Compound	Symmetry	Case	Functional	Remark	Result
Ti2VCN2	P-3m1	-1.6% uniaxial strain along [0001]	optB88-vdW	doubtful	density of states within about 0.2 eV of the Fermi level 0.465 states/eV per atom
Cd4ZnSeS4	Cm	uniaxial strain ε = +2.4% along [010]	Stillinger-Weber (force field)	-	volume 24.6 Å³ per atom